| Crystal | Symmetry | System | Method | Remark | Result |
|---|---|---|---|---|---|
| TlMoOCl4 | C2 | +1.5% biaxial strain in the (100) plane | vdW-DF-C09 | - | largest spin moment on one atom 0.730 μB; energy relative to the unstrained cell 1.755 meV/atom; mean in-plane stress, positive in tension 0.831 GPa |
| AgO2F6 | P-1 | at 1 GPa | rVV10 | - | largest spin moment on one atom 0.309 μB |
| MoHf2 | P4/mmm | on the lattice of Ta2Mo | DFT (PBEsol) | - | density of states within about 0.2 eV of the Fermi level 1.329 states/eV per atom; Drude plasma energy (mean over directions) 6.090 eV; Drude plasma energy (in the basal plane) 6.634 eV; Drude plasma energy (along c) 4.819 eV; resistivity times mean free path, ρλ (mean over directions) 5.719 10⁻¹⁶ Ω m²; resistivity times mean free path, ρλ (in the basal plane) 4.813 10⁻¹⁶ Ω m² |
| Au2MgS4 | I41/a | - | PET-OMat-S (machine-learned potential) | - | highest zone-centre vibration of the computed cell 357.4 cm⁻¹ |
| TaIrPtAl | R3m | on the lattice of TaIrCoAl | HISS | - | density of states within about 0.4 eV of the Fermi level 0.578 states/eV per atom |
| HgMgTe2 | Pmn21 | - | DD-PBE0 | - | calculated band gap 1.2 eV |
| Zn4Cu2Rh | I4/mmm | - | DFT (PBEsol) | - | elastic constant C33 172.2 GPa; elastic constant C44 86.91 GPa; Poisson's ratio (Hill average) 0.303; longitudinal speed of sound in a polycrystal 5.078 km/s; transverse speed of sound in a polycrystal 2.697 km/s; elastic Debye temperature 372.2 K |
| Au2LiNaF8 | C2/m | +3.6% biaxial strain in the (001) plane | HSE06 hybrid DFT | without LO-TO splitting | top optical phonon 610 cm⁻¹ |
| Ge6SiC | P3m1 | -1.5% biaxial strain in the (0001) plane | DFT-LDA | - | density of states within about 0.2 eV of the Fermi level 0.092 states/eV per atom |
| MgPb2S2Se | P-3m1 | - | DFT (PBEsol) | - | energy of formation -0.8 eV per atom |
| MnPb2TeO6 | Fm-3m | - | r2SCAN meta-GGA | not the ground state; doubtful | hole mass (harmonic mean over directions) 0.784 m_e |
| Zn2SrBaO4 | Pmn21 | - | r²SCAN+D4 | - | mean electron mass 0.34 electron masses |